Simulation summary

titanium niobium carbide TiNbC$_2$ (R$\bar{3}$m, rhombohedral), (11$\bar{2}$0) facet, thickness t = 6.2 Å by PBE (remark: doubtful: it includes the strain energy of another functional's geometry) => surface energy σ 3.4 J/m^2